DFT results

AlH2Cp adsorbed on Al/Cu-terminated θ-CuAl2(101)
functional: rev-vdW-DF2
remark: this method missed its lab check on binding energies
harmonic free energy of adsorption at 10 Pa and 200 °C: -0.21 eV
harmonic free energy of adsorption at 10 Pa and 300 °C: 0.05 eV
harmonic free energy of adsorption at 10 Pa and 400 °C: 0.32 eV